Calculated properties

a calculation of effective masses (r²SCAN on HSE06's structure, without spin-orbit coupling) gives ZnSb2O4 (P42/mbc) a conduction-band density of states effective mass of 3.16 m_0, a valence-band DOS effective mass of 4.66 m_0, a ⟨mh*⟩ of 1.66 m_0, a minimum CB to CB+1 separation ΔE_min around the CBM of 0.00 eV, a m*e along the lightest axis of 0.60 m_0 and a maximum directional electron effective mass of 4.24 m_0.
a calculation of effective masses (r²SCAN on HSE06's structure, without spin-orbit coupling) predicts that bismuth germanate (I-43d) has a conduction-band density of states effective mass of 6.92 m_0, a valence-band DOS effective mass of 3.95 m_0, a ⟨mh*⟩ of 3.00 m_0, a minimum CB to CB+1 separation ΔE_min around the CBM of 0.00 eV, a m*e along the lightest axis of 1.75 m_0 and a maximum directional electron effective mass of 1.75 m_0.
DFT-r2SCAN gives Sr3Al2O6 (I4/mmm) a conduction-band density of states effective mass of 0.69 m_0, a valence-band DOS effective mass of 2.19 m_0, a minimum CB to CB+1 separation ΔE_min around the CBM of 1.66 eV, a m*e along the lightest axis of 0.55 m_0, a maximum directional electron effective mass of 1.29 m_0 and an energy of the lowest opposite-spin conduction state above the conduction band minimum of 0.00 eV.
a calculation of effective masses (r²SCAN on HSE06's structure, without spin-orbit coupling) predicts that BaLaAlO4 (Pnma) has a conduction-band density of states effective mass of 0.58 m_0, a valence-band DOS effective mass of 3.86 m_0, a ⟨mh*⟩ of 1.84 m_0, a minimum CB to CB+1 separation ΔE_min around the CBM of 0.37 eV, a m*e along the lightest axis of 0.48 m_0 and a maximum directional electron effective mass of 0.84 m_0.
r²SCAN+rVV10, without spin-orbit coupling, at 300 K gives ordered Mg0.5Hg0.25Zn0.25Se (I-42m) a conduction-band density of states effective mass of 0.16 m_0 and a valence-band DOS effective mass of 2.11 m_0.
r²SCAN+rVV10 gives As1 Ge1 In1 O6 (P42nm) a conduction-band density of states effective mass of 0.23 m_0, a valence-band DOS effective mass of 1.67 m_0, a minimum CB to CB+1 separation ΔE_min around the CBM of 2.14 eV, a m*e along the lightest axis of 0.21 m_0, a maximum directional electron effective mass of 0.25 m_0 and an energy of the lowest opposite-spin conduction state above the conduction band minimum of 0.00 eV.
r²SCAN, without spin-orbit coupling, at 300 K predicts that ordered ZnBeSe1.5S0.5 (Pmn21) has a conduction-band density of states effective mass of 0.72 m_0 and a valence-band DOS effective mass of 0.92 m_0.
r²SCAN+rVV10 gives GaGeAsO6 (P312) a conduction-band density of states effective mass of 0.25 m_0, a valence-band DOS effective mass of 8.49 m_0, a minimum CB to CB+1 separation ΔE_min around the CBM of 3.97 eV, a m*e along the lightest axis of 0.25 m_0, a maximum directional electron effective mass of 0.27 m_0 and an energy of the lowest opposite-spin conduction state above the conduction band minimum of 0.00 eV.
r²SCAN, without spin-orbit coupling, at 300 K predicts that Ag1 Ge2 Se4 Y1 (Fmm2) has a conduction-band density of states effective mass of 0.51 m_0 and a valence-band DOS effective mass of 1.16 m_0.
r²SCAN+rVV10 predicts that scheelite hafnium germanate has a conduction-band density of states effective mass of 2.54 m_0, a valence-band DOS effective mass of 10.10 m_0, a minimum CB to CB+1 separation ΔE_min around the CBM of 0.62 eV, a m*e along the lightest axis of 0.68 m_0, a maximum directional electron effective mass of 2.20 m_0 and an energy of the lowest opposite-spin conduction state above the conduction band minimum of 0.00 eV.
DFT-r2SCAN predicts that As2 Ba1 S6 Sr2 (Cc) has a conduction-band density of states effective mass of 7.01 m_0, a valence-band DOS effective mass of 3.73 m_0, a minimum CB to CB+1 separation ΔE_min around the CBM of 0.00 eV, a m*e along the lightest axis of 1.89 m_0, a maximum directional electron effective mass of 2.85 m_0 and an energy of the lowest opposite-spin conduction state above the conduction band minimum of 0.00 eV.
r²SCAN+rVV10 gives Au1 Cs3 I2 (P-3m1) a conduction-band density of states effective mass of 0.54 m_0, a valence-band DOS effective mass of 7.58 m_0, a minimum CB to CB+1 separation ΔE_min around the CBM of 0.31 eV, a m*e along the lightest axis of 0.30 m_0, a maximum directional electron effective mass of 0.85 m_0 and an energy of the lowest opposite-spin conduction state above the conduction band minimum of 0.00 eV.
r²SCAN+rVV10, without spin-orbit coupling, at 300 K predicts that Rh2Ge3Te3 (R-3) has a conduction-band density of states effective mass of 4.01 m_0 and a valence-band DOS effective mass of 0.17 m_0.